DFT (r2SCAN) run on tetragonal InPt2Pr2 (space group P4/mbm) finished: average QTAIM atomic volume of Pr = 20.0 Å3, average QTAIM atomic volume of Pt = 27.0 Å3, average QTAIM atomic volume of In = 27.2 Å3
DFT (r2SCAN) run on tetragonal TaZr8 (space group I4/mmm) finished: average QTAIM atomic volume of Zr = 21.6 Å3, average QTAIM atomic volume of Ta = 31.5 Å3
r2SCAN+rVV10 run on triclinic SnBaH2Cl8 (space group P-1) finished: average QTAIM atomic volume of Ba = 28.4 Å3, average QTAIM atomic volume of Sn = 12.4 Å3, average QTAIM atomic volume of H = 3.2 Å3, average QTAIM atomic volume of Cl = 31.6 Å3
DFT (r2SCAN) run on monoclinic Na2UO15I4 (space group C2) finished: average QTAIM atomic volume of Na = 9.1 Å3, average QTAIM atomic volume of U = 14.6 Å3, average QTAIM atomic volume of I = 16.7 Å3, average QTAIM atomic volume of O = 16.6 Å3
DFT (r2SCAN) run on tetragonal Ga2Ti2Zr (space group P4/mbm) finished: average QTAIM atomic volume of Zr = 19.2 Å3, average QTAIM atomic volume of Ti = 12.8 Å3, average QTAIM atomic volume of Ga = 21.3 Å3
r2SCAN+rVV10 run on monoclinic SbTe5 (space group P2/m) finished: average QTAIM atomic volume of Sb = 26.0 Å3, average QTAIM atomic volume of Te = 32.8 Å3
r2SCAN+rVV10 run on monoclinic VZrTe4 (space group P2/m) finished: average QTAIM atomic volume of Zr = 14.7 Å3, average QTAIM atomic volume of V = 12.0 Å3, average QTAIM atomic volume of Te = 35.6 Å3
DFT (r2SCAN) run on orthorhombic Al3PdSr (space group Pnma) finished: average QTAIM atomic volume of Sr = 19.5 Å3, average QTAIM atomic volume of Pd = 33.4 Å3, average QTAIM atomic volume of Al = 16.5 Å3
r2SCAN+rVV10 run on rhombohedral La8Sb3PTe4 (space group R-3m) finished: average QTAIM atomic volume of La = 24.4 Å3, average QTAIM atomic volume of Sb = 43.2 Å3, average QTAIM atomic volume of P = 35.4 Å3, average QTAIM atomic volume of Te = 43.7 Å3
DFT (r2SCAN) run on tetragonal Ga2FeTi (space group P4/mmm) finished: average QTAIM atomic volume of Ti = 10.5 Å3, average QTAIM atomic volume of Fe = 14.0 Å3, average QTAIM atomic volume of Ga = 16.4 Å3
DFT (r2SCAN) run on trigonal AmAlTeO6 (space group P-31c) finished: average QTAIM atomic volume of Al = 3.2 Å3, average QTAIM atomic volume of Am = 18.3 Å3, average QTAIM atomic volume of Te = 8.4 Å3, average QTAIM atomic volume of O = 13.8 Å3
r2SCAN+rVV10 run on triclinic C11H9Cl2N3O (space group P-1) finished: average QTAIM atomic volume of C = 8.8 Å3, average QTAIM atomic volume of H = 5.7 Å3, average QTAIM atomic volume of O = 17.0 Å3, average QTAIM atomic volume of N = 14.1 Å3, average QTAIM atomic volume of Cl = 27.6 Å3
DFT (r2SCAN) run on monoclinic Fe19Th5P12 (space group C2/m) finished: average QTAIM atomic volume of Th = 19.8 Å3, average QTAIM atomic volume of Fe = 11.4 Å3, average QTAIM atomic volume of P = 16.8 Å3
r2SCAN+rVV10 run on tetragonal K2TeCl4 (space group I4/mmm) finished: average QTAIM atomic volume of K = 20.8 Å3, average QTAIM atomic volume of Te = 35.2 Å3, average QTAIM atomic volume of Cl = 32.6 Å3
r2SCAN+rVV10 run on orthorhombic Y10SiSb5 (space group Pmc21) finished: average QTAIM atomic volume of Y = 19.3 Å3, average QTAIM atomic volume of Si = 36.6 Å3, average QTAIM atomic volume of Sb = 41.4 Å3
r2SCAN+U run on SrCo(AsO4)(OH) (space group P212121) finished: average QTAIM atomic volume of Sr = 16.3 Å3, average QTAIM atomic volume of Co = 9.3 Å3, average QTAIM atomic volume of H = 1.7 Å3, average QTAIM atomic volume of As = 7.7 Å3, average QTAIM atomic volume of O = 14.3 Å3